Calculated properties

cubic yttrium oxide in Ia-3, no. 206, Cl(O), charge +1, atom: Y with 5 O at 2.16 to 2.29 Å and 1 Cl at 2.76 Å, 2.8 Å from the defect
functional: PBEsol ΔSCF on r2SCAN geometries
remark: such values missed their lab check, which had only other elements
Y 3d BE shift referenced to the same crystallographic site in the pristine host: 0.52 eV
Y 3d core-level binding energy shift relative to the average over Y sites in the perfect crystal: 0.50 eV